First-principles data

Compound, System, Theory, Remark, Result
V_O defect in the interface region of a-Al2O3 on a-InGaZnO4, 1.2 angstroms inside the Al2O3 (amorphous) from interface 1, TASK, one site in one model; one charge is only metastable; the defect moves or rebonds away from this site; includes a wider rearrangement of the stack; a lower structure may be missing; the same calculation in HSE06 missed its lab check, "ε(+2/+1) − E_VBM, a-InGaZnO4 3.14 eV"
a Ga vacancy near the interface of amorphous SiO2 on amorphous InGaZnO4, 2.6 Å into the amorphous InGaZnO4 from interface 1, DFT (r2SCAN), one site in one model; the glass itself may hold the carrier; includes a wider rearrangement of the stack; the same calculation in HSE06 missed its lab check, "ε(-1/-3) − E_VBM, a-InGaZnO4 0.71 eV"
interstitial oxygen near the interface between amorphous HfO2 and the underlying amorphous InGaZnO4, "0.8 Å into the amorphous InGaZnO4 from interface 2, bonded to 1 Hf + 1 In + 1 O at charge +1, bonded to 1 Ga + 2 Hf at charge -2", DFT (r2SCAN), one site in one model; a metastable level in HSE06; the glass itself may hold the carrier; includes a wider rearrangement of the stack; the defect moves or rebonds away from this site; not converged with the cell's size; its depth differs with its charge; the same calculation in HSE06 missed its lab check, "ε(-1/-2) − E_VBM, a-InGaZnO4 0.89 eV"